First-principles data

FeZr2Se2S2 in Cm, (001) in-plane biaxial strain of +0.5% | LDA | net magnetization 0.29 Bohr magnetons per atom
MgB2CrO6 in R-3 | PBE+U | net magnetization 0.20 Bohr magnetons per atom